Computed values

TASK predicts that a Si dangling bond (backed by three O) near the interface of SiO2 on Si(110) (model 2) (3.5 Å into the amorphous SiO2 from interface 1) (remark: one site in one model; not converged with the cell's size; the same calculation in HSE06 missed its lab check) has a thermodynamic charge-state transition energy (+1/0) from the top of the silicon valence band of 0.25 eV.